First-principles data

r²SCAN gives FeRhPdPt [I-4m2] a mean Bader charge (Fe) of 0.86 e, a mean Bader charge (Rh) of -0.09 e, a mean Bader charge (Pd) of -0.19 e and a mean Bader charge (Pt) of -0.58 e.
r2SCAN+U gives RbMgUCl6 [P-31c] a mean Bader charge (Rb) of 0.90 e, a mean Bader charge (Mg) of 1.75 e, a mean Bader charge (U) of 2.14 e and a mean Bader charge (Cl) of -0.80 e.
r²SCAN predicts that CuIn2S4 [Fd-3m] has a mean Bader charge (Cu) of 0.69 e, a mean Bader charge (In) of 1.42 e and a mean Bader charge (S) of -0.88 e.
r2SCAN+U predicts that CsPdPuCl6 [P312] has a mean Bader charge (Cs) of 0.91 e, a mean Bader charge (Pd) of 0.88 e, a mean Bader charge (Pu) of 2.08 e and a mean Bader charge (Cl) of -0.64 e.
r²SCAN predicts that PdSnTe [Pbca] has a mean Bader charge (Pd) of -0.49 e, a mean Bader charge (Sn) of 0.69 e and a mean Bader charge (Te) of -0.21 e.
r²SCAN gives Hf5Ru4Ag [P4/mmm] a mean Bader charge (Hf) of 1.54 e, a mean Bader charge (Ru) of -1.63 e and a mean Bader charge (Ag) of -1.18 e.
r2SCAN+rVV10 gives K2HgBrCl3 [R-3m] a mean Bader charge (K) of 0.85 e, a mean Bader charge (Hg) of 0.89 e, a mean Bader charge (Br) of -0.60 e and a mean Bader charge (Cl) of -0.66 e.
r²SCAN predicts that BaInAl [C2/m] has a mean Bader charge (Ba) of 1.13 e, a mean Bader charge (In) of -0.85 e and a mean Bader charge (Al) of -0.28 e.
r²SCAN gives Mg2(OH)3Cl [Pnma] a mean Bader charge (Mg) of 1.76 e, a mean Bader charge (O) of -1.47 e, a mean Bader charge (H) of 0.58 e and a mean Bader charge (Cl) of -0.85 e.
r²SCAN predicts that Y2Au5Zn5 [Pmmm] has a mean Bader charge (Y) of 1.80 e, a mean Bader charge (Au) of -0.90 e and a mean Bader charge (Zn) of 0.18 e.
r²SCAN gives Ti3MnIr4 [P4/mmm] a mean Bader charge (Ti) of 1.59 e, a mean Bader charge (Mn) of 0.88 e and a mean Bader charge (Ir) of -1.41 e.
r²SCAN predicts that SrSc2S3 [P-3m1] has a mean Bader charge (Sr) of 1.43 e, a mean Bader charge (Sc) of 1.65 e and a mean Bader charge (S) of -1.58 e.